1. [Cu(C₆H₄O₂)₂]3- in aqueous media, roughly seesaw, singlet, ligand bound by 4 phenolic O; ligand, in any protonation state: catecholate: ωB97M-V/SMD//B3LYP-D4 with no outer waters intrinsic atomic orbital (IAO) charge of the Cu atom 0.66 e, mean intrinsic atomic orbital charge per catecholate ligand -1.83 e
2. free-standing (101) slab of polar orthorhombic (Pca21) ZrO₂ with 8 cation layers, polar axis c, with 1 × (O added as a peroxide) on each face per 37 Å² cell: r2SCAN+rVV10 (remark: not checked against measurements; includes the effect of the field from its faces' net charge; it may have no barrier to the lower form; only metastable) surface excess energy per unit area relative to the parent crystal and gaseous O₂ at 0 K, averaged over both sides 2.117 J m⁻², E_form from bulk monoclinic P21/c and free molecular O₂ at 0 K 647.1 meV per cation, ΔE above the lowest-energy configuration found for the same film 78 meV per cation
3. interstitial Cr impurity in hydrogenated silicon carbonitride dielectric (amorphous SiCN:H, [H] = 39 at.%), Fermi level at mid-gap: DD-PBE0 on r2SCAN geometries (remark: not checked against measurements; the glass is a bond-switching model; no lower charge was tried) energetically favored charge state 0.00 e
4. amorphous Ga-Zn-O with Ga:Zn = 1:2, O atom (of those within 4 Å) whose 1s level changes most at an O vacancy (charge 0): LAK on r2SCAN geometries (remark: such values missed their lab check; a learned potential made the glass; some sites include a lasting rearrangement of the glass) mean absolute ¹⁷O NQCC (C_Q) for the 5 sites with a first coordination shell of 1 Ga and 3 Zn 3.20 MHz, mean ¹⁷O abs(C_Q), 8 sites bonded to 4 Zn 2.28 MHz
5. Co diffusion along the Σ11 (113)[11̄0] symmetric tilt grain boundary in fcc Ir: DFT (PBEsol) (remark: the same calculation in r2SCAN missed its lab check) substitutional Co energy relative to the most stable Co site there 0.00 eV, energy difference between the substitutional Co–vacancy pair on Ir sites and the most stable state of Co there 1.67 eV
6. aluminum nitride, Mg–Mg complex (Mg_Al–Mg_Al), charge -1, spin 1/2, about Cs symmetry, nucleus: N with 3 Al at 1.85 to 1.87 Å and 1 Mg at 2.06 Å, 3.12 Å from the atom with the most spin: PBEsol on HSE06 geometries isotropic hyperfine parameter A_iso of ¹⁴N 3.85 MHz, dipolar hyperfine coupling T of ¹⁴N (A∥ = A_iso + 2T) 5.62 MHz, ¹⁴N quadrupole coupling constant e²qQ/h 0.57 MHz, Voronoi spin population of the atom 0.114 electrons
7. a-Y₂Si₂O₇, reaction Si-O + NH3 → Si-NH2 + H-O of one molecule with one Si-O bond, at one 1.61 Å bond picked for a low transition state, with the attacked Si bonded to 4 O, and the leaving O to 1 Si and 2 Y at angles of 120° and 130° to the bond: PBE0-D3(BJ) on r2SCAN+rVV10 geometries (remark: a learned potential made the glass; the attacked bond doesn't fully break; a higher saddle may lie on the way) calculated HOMO–LUMO gap of the transition-state cell at Γ 6.56 eV
8. layered hexagonal phase of AlN containing zinc at 4.17% and tin at 4.17% of the cation sites, constrained to stay flat, stress-free, one quasi-random Al44Zn2Sn2N48 cell: HSE06 on r2SCAN+rVV10 geometries (remark: this method missed its lab check) calculated band-gap energy (counting any defect levels) 4.03 eV
9. niobium monocarbide (Fm3̄m), F in an interstitial position, most stable site, F takes a site of C and pushes that atom out, F next to 6 Nb and 4 C, host C displaced off the lattice sites, F taken from HF with release of H2: r2SCAN meta-GGA (remark: not checked against measurements; the defect's cell may have distorted, which slightly raises its energy) solution energy without ZPE correction 4.08 eV, ZPE-corrected solution energy 4.01 eV
10. hexagonal boron nitride, Be–Al complex (Be_B–Al_B), at the measured lattice, charge +1, spin 1, about C1 symmetry, nucleus: Al with 4 N at 1.77 to 2.01 Å, part of the defect, 1.79 Å from the atom with the most spin: r2SCAN on HSE06 geometries ²⁷Al CQ 8.64 MHz, Voronoi spin population of the atom 0.003 electrons
11. clean (110) surface of tantalum, F atom (in F4W; bonded to W, and to Ta of the surface; one of 3 alike) of reacted WF6 (split into F4W (on Ta) and 2 × F (on Ta)), coverage 0.81 per nm²: RPBE ΔSCF on r2SCAN+rVV10 geometries (remark: its lab check passed, but had no case like this; other products may be lower) BE(F 1s) relative to the Fermi edge with single-line experimental calibration 685.27 eV
12. bimolecular gas-phase addition step HF + MoO₂Cl₂ → MoO(OH)Cl₂F: transition-state theory with Eckart tunneling on ωB97M-V//ωB97X-D3(BJ) (remark: not checked against measurements; may be far slower at low pressure) log10 k at 100 °C (high-pressure limit, k in cm³ molecule⁻¹ s⁻¹) -21.6, log10 k at 200 °C (high-pressure limit, k in cm³ molecule⁻¹ s⁻¹) -19.9, log10 k at 300 °C (high-pressure limit, k in cm³ molecule⁻¹ s⁻¹) -18.7, log10 k at 400 °C (high-pressure limit, k in cm³ molecule⁻¹ s⁻¹) -17.9
13. α-cristobalite SiO₂(101) slab bearing 4.9 single silanols (≡Si-OH) per square nanometer of surface, band of the O-H stretch of OH bonded to Hf (the 2nd highest in wavenumber of 3 such; one mode per cell) at the reacting site before the step Hf-O-H* + SiMe3(NMe2) → Hf-O-SiMe3* + HNMe2 (earlier: HfCl4 binds at O-H and loses Cl as HCl, then H2O replaces the grafted group's Cl with OH, releasing HCl (three times)), 1.6 nm² cell: r2SCAN+rVV10 (remark: such values missed their lab check in r2SCAN+rVV10) vibrational frequency in the harmonic approximation 3852 cm⁻¹, ν_anh (Morse estimate) 3667 cm⁻¹, harmonic band position after H → D exchange 2806 cm⁻¹
14. dinickel silicide (Pnma), Co2Si-type structure, axes b < a < c, in shear on (101) along [010], other stresses relaxed: r2SCAN meta-GGA length of the most stretched Ni–Si bond at 0% shear strain 2.548 Å, length of the most stretched Ni–Si bond at 1.4% shear strain 2.577 Å, length of the most stretched Ni–Si bond at 3.5% shear strain 2.624 Å, length of the most stretched Ni–Si bond at 7% shear strain 2.712 Å, length of the most stretched Ni–Si bond at 10.5% shear strain 2.816 Å, length of the most stretched Ni–Si bond at 14% shear strain 2.929 Å
15. bare Al(111), surface Al atom (bonded to 9 Al, and to O of the adsorbate; level with the adsorbate-free surface's top heavy atom) beside reacted W(CO)6 (split into C6O5W (on Al) and O (on Al)), coverage 0.91 per nm²: r2SCAN on r2SCAN+rVV10 geometries (remark: other products may be lower) initial-state Bader charge of Al (no core hole) 0.70 e, final-state partial charge on Al from Bader analysis, including the charge of the core hole -0.54 e
16. reaction Rh(acac)(CO)2* → Rh(acac)(CO)* + CO* on Rh(211) precovered with 7.3 CO per nm², 1.78 nm² cell, acac: acetylacetonate: r2SCAN+rVV10//rev-vdW-DF2 (remark: the same calculation in rev-vdW-DF2 missed its lab check on clean surfaces' barriers; the slab's lower magnetic state isn't used; it binds differently on the clean surface) transition-state destabilisation relative to the clean surface, both energies referenced to the gas (positive = less stable) 1.72 eV
17. amorphous In-Ga-Zn-O (In:Ga:Zn = 2:3:1), O atom (bonded to 3 In; 2.62 Å from the defect) at an O vacancy with one H 3.4 Å away (charge -1; as H on metal; the missing O was bonded to 2 In, 1 Ga and 1 Zn; the metals nearest to the vacant site are In at 1.5 Å, In at 1.8 Å, In at 2.6 Å, In at 2.8 Å and Ga at 3.4 Å): LAK on r2SCAN geometries (remark: such values missed their lab check; a learned potential made the glass; metals trap two of the electrons, and in HSE06 such forms are almost never as stable as charge +1) ¹⁷O NMR quadrupolar coupling parameter C_Q 5.17 MHz
18. elementary step SiH₃CH₃* → SiH₂CH₃* + H* on tetragonal MoSi₂(112) (Si termination) with C₆H₆ pre-adsorbed at 1.8 per nm², 1.65 nm² cell: r2SCAN+rVV10//rev-vdW-DF2 (remark: the same calculation in rev-vdW-DF2 missed its lab check on clean surfaces' barriers) ETS − EIS, with the adsorbed reactant as initial state 0.57 eV
19. amorphous In-Ga-Zn oxide (In:Ga:Zn = 1:3:2), 9 O atoms (those within 4 Å of the defect) at an O vacancy (charge +2; the missing O was bonded to 1 In and 2 Ga; nearest metals Ga at 2.4 Å, In at 2.5 Å, Ga at 2.5 Å, Zn at 2.9 Å and Zn at 3.3 Å): r2SCAN meta-GGA (remark: not checked against measurements; a learned potential made the glass; without the cell's charged background, about 0.2 eV higher per unit of positive charge) average initial-state O 1s core-level binding energy shift relative to the same atoms in the defect-free structure 0.12 eV
20. Cu(iPr-amd) adsorbed on Al-terminated θ-CuAl2(001) precovered with 2.7 CH3CH(CH2)CH3 per nm², 1.83 nm² cell, iPr-amd: N,N'-diisopropylacetamidinate: rev-vdW-DF2 (remark: this method missed its lab check on clean surfaces; the surface itself rearranges; the layer rearranges into a lower form than its reference; the search may have missed a lower arrangement of the layer) chemisorption or physisorption energy (negative if bound) -4.46 eV, coverage-induced change in adsorption energy from the clean surface (positive if weaker) -0.14 eV
21. β-Si₃N₄(0001) with 6.0 NH₂/nm² and 6.0 NH/nm², band of the less bonded N-H stretch of hydrogen-bonded NH2 bonded to Hf and Si (one mode per cell) at the reacting site before the step N-HfCl2(NH2)* + NH3 → N-HfCl(NH2)2* + HCl (earlier: HfCl4 binds at N-H and loses Cl as HCl, then NH3 replaces the grafted group's Cl with NH2, releasing HCl), 1.5 nm² cell: DFT (PBEsol) (remark: not checked against measurements) IR intensity per cell from the dynamic dipole normal to the surface 15 km/mol
22. silicon-rich hydrogenated amorphous silicon nitride (SiN:H) with 13% H (modelled as Si52N56H16), one H2 molecule, at one cell's bottleneck, in a ring of 7 Si and 5 N atoms, centred 1.3 Å from the nearest atom of the undisturbed glass, closest contact H to H 1.54 Å, at the transition state: r2SCAN+rVV10 (remark: the glass is a bond-switching model) harmonic vibrational frequency of the guest's highest mode with the glass atoms frozen 4230 cm⁻¹, harmonic wavenumber ν̃ of the 2nd highest guest mode in a rigid glass matrix 1220 cm⁻¹, 3rd highest harmonic frequency of the guest (host atoms fixed) 1000 cm⁻¹, guest harm. vib. freq. (4th highest, glass fixed) 660 cm⁻¹, guest harm. vib. freq. (5th highest, glass fixed) 300 cm⁻¹
23. cleavage of AlFI₂* into AlI₂* + F* on a D0₂₃ ZrAl₃(110) slab terminated by Al: r2SCAN+rVV10//rev-vdW-DF2 (remark: the same calculation in rev-vdW-DF2 missed its lab check) ETS − EIS, with the adsorbed reactant as initial state 0.54 eV, Ea,app (from the gas-phase reactant) -2.24 eV
24. (110) facet of MgF₂, reaction Mg(OCH3)* + F* + Si(CH3)3(OCH3)(g) → Mg(OCH3)2* + SiF(CH3)3(g) at a top Mg atom (originally bonded to 5 F), 1.58 nm² cell: r2SCAN+rVV10 (remark: not checked against measurements; a state may be metastable) reaction energy of the ligand uptake step 0.15 eV